When the initial uptake of (diisopropylamino)silane after the inhibitor butanethiol (100 Pa; a layer with a one-molecule gap in each cell wherever it stays) on bare Cu(111) versus amorphous SiO2 with 4.1 OH per nm² (precursor at 10 Pa) is calculated with transition-state theory on r²SCAN+rVV10 (no better than guessing on published processes) (remark: this method missed its lab check on sticking probabilities; first steps on ideal surfaces, not a film's selectivity; one patch of a glass that a learned potential made; the reference surface relaxed to a lower form; the slab has a lower form; this approach missed its lab check on selectivity; uptake on Cu(111) may be too high), the orders of magnitude by which uptake on Cu(111) is faster than on SiO2 at 150 °C is -19.7 and the orders of magnitude by which uptake on Cu(111) is faster than on SiO2 at 250 °C is -16.6.